TASK predicts that Fe2MnPt3 (space group P2/m, #10) (remark: not the ground state) has an average DOS within approximately ±0.2 eV of the Fermi level of 0.527 states/eV per atom, a spin polarisation near the Fermi level of -51.25 % and a largest on-site spin moment of 4.101 μB.
GGA-PBEsol gives Mg2ScY3 (space group P4/mmm, #123) (remark: without LO-TO splitting) a top zone-centre optical mode of 226 cm-1.